SrCuInSe3 [P21/m] by r²SCAN+rVV10 → mean Bader charge on strontium atoms 1.51 e, mean Bader charge on copper atoms 0.28 e, mean Bader charge on indium atoms 1.27 e, mean Bader charge on selenium atoms -1.02 e